We ran B3LYP-D4/C-PCM on the second transition state in the aqueous cleavage of the Al-O bond of Al(OH)2(H2O)-OAl(OH)2(H2O) (a cluster model of Al2O3) by oxalic acid (3 further explicit waters, etchant at 1 mol/L, a path on which the metal first binds the new group; at this point: Al-O forms) and found that its Al-O bond distance (bond to the leaving group) is 1.788 Å, its imaginary frequency magnitude is 46 cm⁻¹, its r(Al–O, forming) is 3.016 Å and its angle between the incoming and leaving groups at the reaction center is 61 °.
When an O atom (neighbours Ga at 1.86 Å (which has 5 O), Zn at 1.96 Å (5 O), Zn at 1.97 Å (4 O), Ga at 2.14 Å (5 O)) in amorphous Ga-Zn mixed oxide with a molar Ga-to-Zn ratio of 5:1 (pristine, quenched model 1, 1 eV broadening, energies calibrated against the measured ZnO peak) is calculated with LAK with a full core hole on r2SCAN geometries (remark: such values missed their lab check; a learned potential made the glass), the photon energy at which the O K-edge absorption cross section first reaches 0.25 Mb is 532.56 eV, the E_centroid (O K-edge XAS, 528–548 eV) is 539.37 eV, the X-ray absorption peak energy Ep (O K edge, 1st of 3 peaks) is 534.6 eV, the hν at the 2nd of 3 O K-edge absorption maxima is 539.4 eV and the O K-edge photoabsorption peak location (no. 3 of 3) is 541.5 eV.